ωB97M-V//r2SCAN+rVV10 gives HfCl4 adsorbed on α-cristobalite SiO2(101) with 4.9 Si-H per nm² (1.63 nm² cell) (remark: not checked against measurements) an adsorption energy for molecular (undissociated) adsorption, negative if favourable of -0.45 eV.
rev-vdW-DF2//r2SCAN+rVV10 gives bis(cyclopentadienyl)dihydridomolybdenum adsorbed on a full inhibitor layer of butanethiol (bound by BuSH → C4H9* + S* + ½ H2; 2.7 per nm²) on bare W(110) (1.48 nm² cell) (remark: not checked against measurements) an adsorption energy for molecular (undissociated) adsorption, negative if favourable of -0.64 eV.
rev-vdW-DF2//r2SCAN+rVV10 gives MoO2Cl2 adsorbed on a full inhibitor layer of acetylacetone (enol) (bound by Hacac → C5H7O2* + ½ H2; 2.5 per nm²), less one molecule per cell, on clean ruthenium (0001) surface (1.57 nm² cell) (remark: not checked against measurements) an adsorption energy for molecular (undissociated) adsorption, negative if favourable of -2.23 eV.
optB88-vdW//r2SCAN+rVV10 gives (2,4-dimethylpentadienyl)(ethylcyclopentadienyl)ruthenium adsorbed on a full inhibitor layer of butanal (bound by butanal → C4H7O* + ½ H2; 5.6 per nm²), less one molecule per cell, on bare (100) face of TiN (1.78 nm² cell) (remark: not checked against measurements) an adsorption energy for molecular (undissociated) adsorption, negative if favourable of -0.94 eV.
ωB97M-V//r2SCAN+rVV10 gives HfI4 adsorbed on a full inhibitor layer of acetic acid (bound by AcOH + NH2* → C2H3O2* + NH3; 4.3 per nm²) on a-Si$_3$N$_4$ surface bearing 4.3 NH$_2$ groups and 4.3 NH groups per nm² (1.16 nm² cell) (remark: not checked against measurements; one patch of a glass that a learned potential made; the slab has a lower form) an adsorption energy for molecular (undissociated) adsorption, negative if favourable of -1.70 eV.
HSE06-D3(BJ)//r2SCAN+rVV10 predicts that bis(ethylcyclopentadienyl)ruthenium adsorbed on a full inhibitor layer of (dimethylamino)trimethylsilane (bound by SiMe3(NMe2) + H* → SiC3H9* + C2H7N; 2.7 per nm²), less one molecule per cell, on a-Al$_2$O$_3$ slab with 7.2 surface OH per nm² (1.11 nm² cell) (remark: not checked against measurements; one patch of a glass that a learned potential made; the slab has a lower form) has an adsorption energy for molecular (undissociated) adsorption, negative if favourable of -1.05 eV.
rev-vdW-DF2//r2SCAN+rVV10 gives tetrakis(dimethylamido)hafnium adsorbed on a full inhibitor layer of butanal (bound by butanal → C4H7O* + H*; 3.8 per nm²) on bare C54-TiSi2(001) (1.57 nm² cell) (remark: not checked against measurements; the inhibitors move aside, over an unknown barrier; the slab has a lower form) an adsorption energy for molecular (undissociated) adsorption, negative if favourable of -0.88 eV.
ωB97M-V//r2SCAN+rVV10 predicts that H2O adsorbed on a full inhibitor layer of methanesulfonic acid (bound by MeSO3H + OH* → CH3SO3* + H2O; 4.2 per nm²) on a-HfO$_2$ slab with 6.7 surface OH per nm² (1.19 nm² cell) (remark: r2SCAN+rVV10 missed its lab check on layers' densities and losses; one patch of a glass that a learned potential made) has an adsorption energy for molecular (undissociated) adsorption, negative if favourable of -1.02 eV.
RPBE//r2SCAN+rVV10 predicts that p-toluidine adsorbed on bare Mo(110) (1.12 nm² cell) (remark: not checked against measurements) has an adsorption energy for molecular (undissociated) adsorption, negative if favourable of -1.17 eV.
ωB97M-V//r2SCAN+rVV10 predicts that HfCl4 adsorbed on a full inhibitor layer of butanethiol (bound by BuSH + OH* → C4H9S* + H2O; 2.7 per nm²) on a-TiO$_2$ slab with 4.1 surface OH per nm² (1.46 nm² cell) (remark: not checked against measurements; one patch of a glass that a learned potential made) has an adsorption energy for molecular (undissociated) adsorption, negative if favourable of -2.22 eV.